Relaxed structures from a DFT study of Br on N's site in YAl3N4 (Cm)

They can include metastable forms and reference structures, such as a clean host or a free molecule. Learned potentials proposed many of the starting structures, and made any amorphous part.

A periodic cell (Al27BrN35Y9), relaxed in DD-RSH-CAM with forces of up to 0.17 eV/Å left:
72
Lattice="0 -9.8123 0 9.1326 0 5.0285 -8.6343 -4.9061 5.0669" pbc="T T T"
N 0.068 -8.109 1.336
N 0.186 -4.896 1.414
N 0.087 -1.68 1.355
Al 1.485 -7.776 2.423
N 2.775 -6.479 2.366
Al 1.744 -4.878 2.424
Al 1.521 -2.027 2.425
Al -1.4 -11.447 2.508
Al -1.423 -8.155 2.506
Al -1.328 -4.916 2.533
Al 4.684 -6.521 2.636
N 2.794 -3.312 2.74
Al 4.703 -3.299 2.658
Al -5.431 -11.461 3.412
N -1.393 -9.797 3.467
N 4.993 -8.163 3.544
N -1.404 -6.558 3.537
Al -5.501 -4.885 3.547
N -1.371 -3.256 3.505
N -4.593 -9.869 3.551
N -4.652 -6.48 3.605
N 4.977 -4.926 3.578
N 5.008 -1.644 3.564
N -4.606 -3.277 3.664
N 1.014 -11.416 4.137
Al -5.52 -8.211 4.053
N 1.033 -8.181 4.135
N 0.967 -4.928 4.193
Al 6.532 -4.907 4.515
Al 0.168 -9.804 4.555
Al 6.531 -8.055 4.556
Al 0.16 -6.544 4.637
Al 0.187 -3.275 4.6
Al 6.542 -1.758 4.568
Y 3.19 -8.149 4.798
Y 3.147 -4.869 4.79
Y 3.184 -1.721 4.777
Y -8.396 -11.381 5.018
Y -8.354 -8.21 5.022
Y -2.894 -13.103 5.1
Y -2.962 -9.787 5.063
Y -3.001 -6.563 5.114
Y -8.518 -4.907 5.079
N 3.357 -9.845 6.105
N 3.361 -6.522 6.155
N 3.389 -3.278 6.273
N -2.641 -11.44 6.39
N -2.59 -8.182 6.436
N 6.096 -8.155 6.413
N -2.403 -4.929 6.359
N 6.15 -4.923 6.434
N 6.109 -1.653 6.427
N 0.011 -13.045 6.518
N -0.015 -9.815 6.494
N 0.053 -6.586 6.548
Br -5.756 -4.892 6.54
Al 5.12 -9.783 6.818
Al 5.112 -6.539 6.877
Al 5.205 -3.313 6.874
Al -0.916 -11.417 7.132
Al -0.707 -4.925 7.08
Al 1.799 -9.787 7.187
Al -0.883 -8.192 7.16
Al 1.835 -6.601 7.242
Al 1.757 -3.252 7.246
Al -3.12 -4.91 8.004
N 1.929 -11.435 8.181
N 1.963 -8.208 8.155
N 1.852 -4.9 8.232
N -1.195 -11.42 9.042
N -1.353 -4.901 8.994
N -1.195 -8.21 9.058
